Simulation summary

| formula | space group | theory | modulus of rigidity [GPa] | E [GPa] |
|---|---|---|---|---|
| S1 Se1 Zr4 | P4mm, no. 99 | r²SCAN | 50 | 128 |
| Cu2 S4 Si1 Sr1 | P3121, no. 152 | r²SCAN | 36 | 92 |